Simulation summary

formula	space group	case	functional	orientationally averaged effective hole mass (harmonic average) [m₀]
InGa₃Al₂N₆	Cm	+1.5% (001) biaxial strain	PBE+D3	0.558